First-principles data

LaBi3Te6 [P2_1/m]
functional: HSE06 with spin-orbit coupling
bandgap calculated using HSE06 with SOC: 0.21 eV
E_inv (HSE06, negative for inverted bands): 0.40 eV

Pb2Bi2Po2S3 [P-3m1]
functional: HSE06 with spin-orbit coupling
bandgap calculated using HSE06 with SOC: 0.00 eV
E_inv (HSE06, negative for inverted bands): -0.58 eV